DFT results

a-In-Zn-O (cation ratio In:Zn = 1:2), O atom (bonded to 2 In and 2 Zn; to 2 In and 1 Zn without the defect; 3.38 Å from the defect) at interstitial H (charge -1; as a hydroxyl; nearest metals Zn at 2.5 Å, Zn at 2.6 Å, Zn at 2.7 Å, Zn at 2.8 Å and Zn at 2.9 Å) by LAK on r2SCAN geometries (remark: such values missed their lab check; a learned potential made the glass; it may ionize in a larger cell; metals trap two of the electrons, and in HSE06 such forms are almost never as stable as charge +1; includes a lasting rearrangement of the glass) => NQCC C_Q for ¹⁷O 1.91 MHz
InGaZnO4 (space group P2/m, no. 10), O_{i}-W_{In} complex, with its cations ordered, on the In site with 6 O neighbours at a mean 2.19 Å, net spin 1 μB at charge +2 and 0 μB at charge +1, in a metastable form at charge +1 by DD-r2SCAN (remark: one charge is never the lowest (negative U)) => transition level ε(2+/+) measured from the VBM 1.78 eV, transition level ε(2+/+) measured down from the CBM 2.31 eV
MoC (space group P-6m2), Mn migration by the vacancy mechanism, on Mo's site, paired with a vacancy of Mo by PBEsol on r2SCAN geometries (remark: not checked against measurements; activation energies built on it missed their lab check) => barrier to migration parallel to the (001) plane 3.31 eV, upper bound on the barrier to 3D long-range migration, E_m 3.55 eV, maximum saddle-point energy of the dopant-moving jumps, with the lowest dopant–vacancy pair as zero 2.93 eV
interstitial H in amorphous Ga-Sn-O with an Ga/Sn atomic ratio of 1/1 by HSE06 (remark: a learned potential made the glass; not checked against measurements; the RPA puts such levels lower in energy) => RMS deviation of the transition level E(+1/-1) from its site average (only the hydride considered at q = -1) 0.23 eV
amorphous mixed oxide of indium, gallium and zinc in the atomic proportions 1:1:2, O atom (neighbours Zn at 1.90 Å (which has 4 O), Zn at 1.94 Å (4 O), Zn at 2.06 Å (4 O), In at 2.28 Å (4 O); 3.19 Å from the defect) at an O vacancy with one H 4.7 Å away (charge 0; as H on metal; the missing O was bonded to 1 In and 2 Zn; the metals nearest to the vacant site are In at 1.6 Å, Zn at 2.2 Å, Zn at 2.4 Å, Zn at 3.1 Å and Ga at 3.4 Å) by HSE06 on r2SCAN geometries (remark: a learned potential made the glass; it may ionize in a larger cell; this form is never the stable one in HSE06) => s-projected atomic spin population (PAW sphere) 0.008 electrons, p-orbital spin population in the atom's PAW sphere 0.081 electrons
a-In-Zn-O (cation ratio In:Zn = 5:1), In atom (with a share of the trapped electrons; neighbours O at 2.07, 2.15, 2.26, 2.33 and 2.37 Å; nearest metal In at 2.89 Å; 4.11 Å from the defect) at interstitial H (charge -1; as a hydroxyl; nearest metals In at 2.5 Å, In at 2.5 Å, In at 2.6 Å, In at 2.9 Å and In at 2.9 Å) by r²SCAN (remark: such values missed their lab check, which had only other elements; a learned potential made the glass; the structure isn't a minimum in HSE06; it may ionize in a larger cell; metals trap two of the electrons, and in HSE06 such forms are almost never as stable as charge +1; includes a lasting rearrangement of the glass) => ¹¹⁵In NMR quadrupolar coupling parameter C_Q 215 MHz, η_Q 0.88
mixed-dimer (2×4) reconstruction of clean GaP(001), reaction CBr4(g) → CBr3* + Br* (dissociative adsorption; CBr3 goes to the P atom and Br to the Ga atom) at the two atoms of one dimer (bare Ga and bare P), 2.36 nm² cell by HSE06-D3(BJ)//r2SCAN+rVV10 (remark: not checked against measurements) => adsorption energy prior to reaction, negative for binding -0.85 eV, reaction energy relative to the separated reactants -2.98 eV
VSi2 (space group P6222), free-standing 0.97 nm diameter [2-1-10] nanowire, 27 atoms per repeat, as V9Si18 by r²SCAN (remark: partly reconstructed from the ideal cut; magnetic here, unlike the bulk, perhaps spuriously) => average bond length change upon relaxation from the ideal cut 1.5 %, maximum wire width measured from nucleus to nucleus 9.2 Å